Calculated properties

According to r2SCAN+rVV10, the reaction Si-C + H2S → Si-SH + H-C of one molecule with one Si-C bond in Si₄₂C₁₀O₆₄ model of amorphous silicon oxycarbide containing 9 at.% carbon and no hydrogen (product, representative 1.93 Å bond, attacked Si with 2 O + 2 C neighbours, leaving C with 4 Si neighbours at 108°, 111° and 127° to the bond) (remark: the glass is a bond-switching model) has a Si···C separation of the attacked centre and the leaving atom of 3.29 Å, a Si···S separation of the attacked centre and the guest molecule's S of 2.16 Å, a S(molecule)–H(transferred) distance of 2.25 Å and a distance of the transferred hydrogen atom from the leaving carbon atom of 1.09 Å.